Calculated properties

[r2SCAN meta-GGA] Zr6ON (No. 148), (10-11) surface plane, Zr termination above Zr, Zr and N and, on the other side, O termination above Zr: mean surface energy = 1.95 J/m², mean tensile surface stress averaged over directions = 1.9 N/m
[r2SCAN meta-GGA] La2MgPt4Si3 (No. 115), (001) surface plane, Pt termination above La and, on the other side, MgSi termination above Pt: mean surface energy = 1.39 J/m², mean tensile surface stress averaged over directions = 1.7 N/m